Crystal; Case; Method; Remark; Infrared intensity gained (per cell, as that of one line of the same height) [km/mol]
bare Ru(0001); gain peak (mostly the symmetric C-H stretch of CH3 bonded to N) in the infrared difference spectrum (after less before, reacting groups only, field normal to the surface, 20 cm-1 line width) of the step Ti(NMe2)4 → Ti(NMe2)3* + NMe2*, 1.0 nm² cell; r2SCAN+rVV10; "not checked against measurements; the product may have lower forms"; 84
otherwise H-covered Si(110); gain peak (mostly the symmetric C-H stretch of CH3 bonded to Si) in the infrared difference spectrum (after less before, reacting groups only, field normal to the surface, 20 cm-1 line width) of the step SiH3CH3(g) → SiH3* + CH3* (at two bonded surface atoms (bare Si and bare Si)), 1.3 nm² cell; r2SCAN+rVV10; "not checked against measurements; the product may have lower forms"; 2.2